We ran transition-state theory on optB88-vdW//r²SCAN+rVV10 on MoO2Cl2 adsorbed on a full inhibitor layer of HCOOH (bound by HCOOH → CHO2* + ½ H2; 7.2 per nm²), less one molecule per cell, on Mo(110) (clean surface) (1.54 nm² cell, gas at 10 Pa) (remark: not checked against measurements; with estimated vibrations) and found that its log10 of the equilibrium fractional coverage by the intact molecule, ignoring reactions (400 °C) is -0.6.
We ran transition-state theory on rev-vdW-DF2//r²SCAN+rVV10 on the reaction Ru(EtCp)2 → C14H17Ru* + H* (by C-H scission; Ru(EtCp)2 = bis(ethylcyclopentadienyl)ruthenium) at a full inhibitor layer of benzotriazole (bound by benzotriazole → C6H5N3*; 1.9 per nm²) on bare Ru(0001) (1.57 nm² cell, gas at 10 Pa) (remark: not checked against measurements; assumes that the H is carried off; with estimated vibrations) and found that its log10 of the net rate per site in s⁻¹, ignoring competing reactions (150 °C) is 4.2, its log10 of the net rate per site in s⁻¹, ignoring competing reactions (250 °C) is 3.9 and its log10 of the net rate per site in s⁻¹, ignoring competing reactions (350 °C) is 3.3.
We ran r²SCAN+rVV10 on r²SCAN geometries on the recoil ejection of Cl from the surface of β-Si3N4(0001) with 6.0 NH2 and 6.0 NH per nm², then modified (NH2 replaced by Cl: 0.7 per nm²) (kick along the outward normal to the Cl atom, which has 1 Cl-Si bond to the surface and lies 0.48 Å below the highest atom, 1.50 nm² cell at 0 K) (remark: not checked against measurements) and found that its frozen-atom removal energy (to take neutral Cl far away with every atom frozen) is 5.07 eV.
We ran r²SCAN on r²SCAN+rVV10 geometries on a C atom (in C5H9O2; bonded to 4 C) of reacted tBuCOOH (split into C5H9O2 (on Ti) and H (on Ti)) on TiN(100) (clean surface) (coverage 0.86 per nm²) (remark: other products may be lower; the hole is probably overscreened in this small cell; a charge-transfer final state, so the main line may lie higher) and found that its Bader charge of C (with the core hole, counting its charge) is -0.98 e and its adsorbate's gain of Bader electrons with the core hole (which overstates the charge transfer) is 0.41.